Simulation summary

[rev-vdW-DF2] an adlayer of TiCp on Si-terminated C49-TiSi2(021) (axes a < c < b), 1.9 nm² cell (remark: not checked against measurements): average formation energy per adsorbate at a coverage of 0.5 nm⁻², relative to bulk Ti and gas-phase CH4 and H2 = 2.84 eV, average formation energy per adsorbate at a coverage of 1.1 nm⁻², relative to bulk Ti and gas-phase CH4 and H2 = 2.86 eV, average formation energy per adsorbate at a coverage of 1.6 nm⁻², relative to bulk Ti and gas-phase CH4 and H2 = 2.87 eV, average formation energy per adsorbate at a coverage of 2.1 nm⁻², relative to bulk Ti and gas-phase CH4 and H2 = 3.00 eV, average formation energy per adsorbate at a coverage of 2.6 nm⁻², relative to bulk Ti and gas-phase CH4 and H2 = 3.20 eV, average formation energy per adsorbate at a coverage of 3.2 nm⁻², relative to bulk Ti and gas-phase CH4 and H2 = 3.36 eV
[RPBE//rev-vdW-DF2] adlayer of atomic H on Al/Cu-terminated θ-CuAl2(101), 1.41 nm² of surface per periodic cell (remark: not checked against measurements): mean energy of formation per adsorbate from H2(g) at 0.7 per nm² = -0.17 eV, mean energy of formation per adsorbate from H2(g) at 4.3 per nm² = -0.18 eV, mean energy of formation per adsorbate from H2(g) at 6.4 per nm² = -0.09 eV, mean energy of formation per adsorbate from H2(g) at 21.3 per nm² = 0.13 eV
[optB88-vdW//rev-vdW-DF2] atomic titanium on Al-terminated gamma-TiAl(110), 1.37 nm² of surface per periodic cell (remark: not checked against measurements; lies above a mixture of thinner and denser layers in rev-vdW-DF2; the program warned about an electronic state): mean energy of formation per adsorbate from Ti(s) at 7.3 per nm² = 0.33 eV, mean energy of formation per adsorbate from Ti(s) at 8.8 per nm² = 0.30 eV
[optB88-vdW//rev-vdW-DF2] EtCp overlayer on the (211) face of rhodium, 1.78 nm² of surface per periodic cell (remark: not checked against measurements): integral formation energy per adsorbate at 0.6 nm⁻², CH4(g)/H2(g) references = 4.47 eV, integral formation energy per adsorbate at 1.1 nm⁻², CH4(g)/H2(g) references = 4.47 eV, integral formation energy per adsorbate at 1.7 nm⁻², CH4(g)/H2(g) references = 4.54 eV, integral formation energy per adsorbate at 2.2 nm⁻², CH4(g)/H2(g) references = 4.60 eV, integral formation energy per adsorbate at 2.8 nm⁻², CH4(g)/H2(g) references = 4.98 eV, integral formation energy per adsorbate at 3.4 nm⁻², CH4(g)/H2(g) references = 5.36 eV
[r2SCAN+rVV10//rev-vdW-DF2] adsorbed layer of SiH on Si-terminated NbSi2(10-12), 1.53 nm² of surface per periodic cell (remark: not checked against measurements): integral formation energy per adsorbate at 0.7 nm⁻², SiH4(g)/H2(g) references = -0.78 eV, integral formation energy per adsorbate at 2.0 nm⁻², SiH4(g)/H2(g) references = -0.83 eV, integral formation energy per adsorbate at 3.9 nm⁻², SiH4(g)/H2(g) references = -0.80 eV, integral formation energy per adsorbate at 5.9 nm⁻², SiH4(g)/H2(g) references = -0.69 eV, integral formation energy per adsorbate at 7.8 nm⁻², SiH4(g)/H2(g) references = -0.58 eV, integral formation energy per adsorbate at 9.8 nm⁻², SiH4(g)/H2(g) references = -0.47 eV
[r2SCAN+rVV10//rev-vdW-DF2] an adlayer of Al(CH3) on W(110), 1.14 nm² cell (remark: not checked against measurements): average formation energy per adsorbate at a coverage of 0.9 nm⁻², relative to bulk Al and gas-phase CH4 and H2 = -0.88 eV, average formation energy per adsorbate at a coverage of 5.3 nm⁻², relative to bulk Al and gas-phase CH4 and H2 = -1.06 eV, average formation energy per adsorbate at a coverage of 7.0 nm⁻², relative to bulk Al and gas-phase CH4 and H2 = -1.08 eV, average formation energy per adsorbate at a coverage of 8.8 nm⁻², relative to bulk Al and gas-phase CH4 and H2 = -1.07 eV, average formation energy per adsorbate at a coverage of 10.5 nm⁻², relative to bulk Al and gas-phase CH4 and H2 = -0.88 eV
[rev-vdW-DF2] N,N'-dimethylacetamidinate on NiSi(111) with mixed Ni–Si termination, 1.54 nm² cell, Me-amd: N,N'-dimethylacetamidinate (remark: not checked against measurements): E_f/adsorbate (mean) at 0.6 per nm², gas references CH4, NH3 and H2 = 2.34 eV, E_f/adsorbate (mean) at 1.3 per nm², gas references CH4, NH3 and H2 = 2.42 eV, E_f/adsorbate (mean) at 1.9 per nm², gas references CH4, NH3 and H2 = 2.44 eV, E_f/adsorbate (mean) at 2.6 per nm², gas references CH4, NH3 and H2 = 2.50 eV, E_f/adsorbate (mean) at 3.2 per nm², gas references CH4, NH3 and H2 = 2.87 eV, E_f/adsorbate (mean) at 3.9 per nm², gas references CH4, NH3 and H2 = 3.19 eV
[rev-vdW-DF2] an adlayer of RuCp on Ru(10-15), 1.35 nm² cell (remark: not checked against measurements; a forced packing, past saturation): average formation energy per adsorbate at a coverage of 5.2 nm⁻², relative to bulk Ru and gas-phase CH4 and H2 = 5.49 eV
[rev-vdW-DF2] SiH3 overlayer on Ti5Si3(0001) with both Si and Ti exposed, 1.44 nm² of surface per periodic cell (remark: not checked against measurements; the program warned about an electronic state): integral formation energy per adsorbate at 0.7 nm⁻², SiH4(g)/H2(g) references = -2.10 eV, integral formation energy per adsorbate at 2.8 nm⁻², SiH4(g)/H2(g) references = -1.77 eV, integral formation energy per adsorbate at 3.5 nm⁻², SiH4(g)/H2(g) references = -1.54 eV, integral formation energy per adsorbate at 6.3 nm⁻², SiH4(g)/H2(g) references = -1.04 eV
[optB88-vdW//rev-vdW-DF2] an adlayer of atomic Br on Si-terminated tetragonal WSi2(112), 1.24 nm² cell (remark: not checked against measurements): mean energy of formation per adsorbate from Br2(g) at 0.8 per nm² = -2.07 eV, mean energy of formation per adsorbate from Br2(g) at 3.2 per nm² = -2.03 eV, mean energy of formation per adsorbate from Br2(g) at 4.8 per nm² = -1.99 eV
[optB88-vdW//rev-vdW-DF2] tetragonal MoSi2(112) slab with Si termination and a SiH3 adsorbate layer, 1.24 nm² of surface per periodic cell (remark: not checked against measurements; the surface itself rearranges): integral formation energy per adsorbate at 8.1 nm⁻², SiH4(g)/H2(g) references = -0.30 eV
[RPBE//rev-vdW-DF2] SiH-covered Si-terminated HfSi(210) surface (cell axes b < c < a), 1.07 nm² of surface per periodic cell (remark: not checked against measurements): integral formation energy per adsorbate at 0.9 nm⁻², SiH4(g)/H2(g) references = 0.16 eV, integral formation energy per adsorbate at 3.7 nm⁻², SiH4(g)/H2(g) references = -0.15 eV, integral formation energy per adsorbate at 7.5 nm⁻², SiH4(g)/H2(g) references = -0.10 eV, integral formation energy per adsorbate at 9.4 nm⁻², SiH4(g)/H2(g) references = -0.06 eV, integral formation energy per adsorbate at 11.2 nm⁻², SiH4(g)/H2(g) references = -0.02 eV, integral formation energy per adsorbate at 13.1 nm⁻², SiH4(g)/H2(g) references = 0.07 eV
[rev-vdW-DF2] N(CH3)2 adsorbed on PtSi(011) with Si termination (axes b < a < c), 1.58 nm² of surface per periodic cell (remark: not checked against measurements): E_f/adsorbate (mean) at 5.1 per nm², gas references CH4, NH3 and H2 = 0.61 eV
[RPBE//rev-vdW-DF2] an adlayer of HCOO on Mo(321), 1.11 nm² cell (remark: a forced packing, past saturation): E_f/adsorbate (mean) at 12.6 per nm², gas references H2O, CH4 and H2 = 2.28 eV
[rev-vdW-DF2] an adlayer of OH on Si-terminated TiSi(210) (axes b < c < a), 0.97 nm² cell (remark: not checked against measurements; at best metastable in rev-vdW-DF2): integral formation energy per adsorbate at 8.2 nm⁻², H2O(g)/H2(g) references = -0.93 eV, integral formation energy per adsorbate at 10.3 nm⁻², H2O(g)/H2(g) references = -0.89 eV
[optB88-vdW//rev-vdW-DF2] adlayer of tmm on Al-terminated RuAl(100), 1.07 nm² cell, tmm: trimethylenemethane (remark: not checked against measurements): integral formation energy per adsorbate at 0.9 nm⁻², CH4(g)/H2(g) references = 2.43 eV, integral formation energy per adsorbate at 1.9 nm⁻², CH4(g)/H2(g) references = 2.38 eV, integral formation energy per adsorbate at 2.8 nm⁻², CH4(g)/H2(g) references = 2.40 eV, integral formation energy per adsorbate at 3.7 nm⁻², CH4(g)/H2(g) references = 2.89 eV